Calculations on a V_Cd^{0} center in ordered Cd0.75Zn0.25S (P-43m) (32-atom cell, from the pure elements) with PBE+D3(BJ) (remark: doubtful: it includes the strain energy of another functional's geometry) yield a formation enthalpy of 3.87 eV.
With SevenNet-0 (machine-learned potential), we obtain for a V_O^{0} center (site 2 of 3) in ordered Ge0.75Si0.25O2 (Immm) (36-atom cell, from the pure elements) a formation enthalpy of 4.48 eV.
With PET-OMAD-S (machine-learned potential), we obtain for a V_P^{0} center (site 3 of 3) in ordered Ta0.4Nb0.6P (P-6m2) (30-atom cell, from the pure elements) a formation enthalpy of 4.19 eV.
Calculations on a V_Se^{0} center in La2O2Se (P-3m1) (30-atom cell, from the pure elements) with DFT-PBEsol yield a formation enthalpy of 4.58 eV.
With DFT-PBEsol, we obtain for a Cd_Zn^{0} center in ordered Cd0.5Zn0.5S (P-4m2) (32-atom cell, from the pure elements) a formation enthalpy of 0.39 eV.
Calculations on a V_O^{0} center (site 1 of 2) in SiO2 (I-4) (36-atom cell, O-rich) with RPBE (remark: doubtful: it includes the strain energy of another functional's geometry) yield a formation enthalpy of 4.71 eV.
With DFT-r2SCAN, we obtain for a V_Ba^{0} center in Ba2TiNbO6 (barium titanium niobium oxide) (P4/mmm) (30-atom cell, from the pure elements) a formation enthalpy of 4.11 eV.
With PBE+D3(BJ), we obtain for a neutral O interstitial in 2H-TaSe2 (P63/mmc) (24-atom cell, Ta-rich) a formation enthalpy of -0.99 eV.
Calculations on a V_N^{0} center (next to 1 Al, 4 In and 1 Sc) in ordered Sc0.25In0.5Al0.25N (Cmmm) (32-atom cell, from the pure elements) with DFT-PBEsol yield a formation enthalpy of 2.26 eV.
Calculations on a V_O^{0} center (next to 1 Si) in HfSiO4 (Cmmm) (24-atom cell, from the pure elements) with DFT-PBE (remark: doubtful) yield a formation enthalpy of 6.08 eV.
With DFT-PBEsol, we obtain for a Nb_Ta^{0} center in TaNb2CN2 (P-6m2) (under +1.5% of biaxial strain in the (0001) plane (on the ordered crystal's own axes), 24-atom cell, from the pure elements) a formation enthalpy of -0.05 eV.
With PET-OMat-S (machine-learned potential), we obtain for a V_Ge^{0} center (site 1 of 2) in Pt2Ge (platinum germanide) (P31m) (27-atom cell, Ge-rich) a formation enthalpy of 1.96 eV.